A Zn atom (neighbours O at 1.88, 1.94, 2.05 and 2.06 Å; nearest metal Zn at 2.91 Å; 4.56 Å from the defect) at an O vacancy (charge +1; the missing O was bonded to 1 In and 2 Ga; nearest metals Ga at 1.7 Å, In at 2.2 Å, Ga at 2.5 Å, Zn at 3.0 Å and Ga at 3.5 Å) in a-InGaZnO4 (low density, 5.53 g/cc) was studied in LAK on r²SCAN geometries (remark: a learned potential made the glass; it may ionize in a larger cell; this form is never the stable one in HSE06), where its s-like net spin within the atom's PAW radius equals 0.005 electrons, its p-electron spin moment of the atom within its PAW sphere equals 0.004 electrons and its on-site d spin population (PAW sphere) equals 0.000 electrons.